Computed values

ordered Mg₀.₇₅Zn₀.₂₅O in Pm-3m, cubic by DFT-r2SCAN -> D_calc 4.461 g/cm^3, ⟨d_NN⟩ 2.111 Å, lattice parameter along the a axis 4.223 Å, avg. distance from Zn to its 6 NNs 2.111 Å, avg. distance from Mg to its 6 NNs 2.111 Å